PdIr₅S₈ (space group F4̄3m) was studied in r²SCAN, where its mean Bader charge on palladium atoms equals 0.25 e, its mean Bader charge on iridium atoms equals 0.54 e and its mean Bader charge on sulfur atoms equals -0.37 e.

Within r²SCAN, TaNi₂Zn (space group Fm3̄m) is found to have a mean Bader charge on tantalum atoms of 1.26 e, a mean Bader charge on nickel atoms of -0.66 e and a mean Bader charge on zinc atoms of 0.07 e.

Within r²SCAN, Ca₇In₃N₂ (space group Cmmm) is found to have a mean Bader charge on calcium atoms of 1.34 e, a mean Bader charge on indium atoms of -1.74 e and a mean Bader charge on nitrogen atoms of -2.07 e.

Within r2SCAN+rVV10, Sn3TeS8 (space group R-3m) is found to have a mean Bader charge on tin atoms of 1.68 e, a mean Bader charge on tellurium atoms of 1.27 e and a mean Bader charge on sulfur atoms of -0.79 e.

Ta4RhIr3 (space group Pmmm) was studied in r²SCAN, where its mean Bader charge on tantalum atoms equals 1.26 e, its mean Bader charge on rhodium atoms equals -0.93 e and its mean Bader charge on iridium atoms equals -1.37 e.

CsAs4F13 (space group I-4) was studied in r²SCAN, where its mean Bader charge on cesium atoms equals 0.97 e, its mean Bader charge on arsenic atoms equals 2.08 e and its mean Bader charge on fluorine atoms equals -0.71 e.

CsTe₂Se (space group P1̄) was studied in r2SCAN+rVV10, where its mean Bader charge on cesium atoms equals 0.79 e, its mean Bader charge on tellurium atoms equals -0.10 e and its mean Bader charge on selenium atoms equals -0.58 e.

Within r²SCAN, Sr2Pd3AuAs4 (space group P-4m2) is found to have a mean Bader charge on strontium atoms of 1.44 e, a mean Bader charge on palladium atoms of -0.38 e, a mean Bader charge on gold atoms of -0.45 e and a mean Bader charge on arsenic atoms of -0.32 e.